DFT results

1. Ca2W3O8 (Cm): r2SCAN+U enthalpy of formation -2.4 eV atom⁻¹
2. Sc3TiN4 (Pm-3m): r2SCAN meta-GGA enthalpy of formation -2.1 eV atom⁻¹